Calculated properties

With DFT-r2SCAN, we obtain for neutral interstitial Cu in RuAgBi2O6 (ruthenium silver bismuth oxide) in R3 (pure-element reservoirs, 30-atom supercell) a formation energy of 0.87 eV.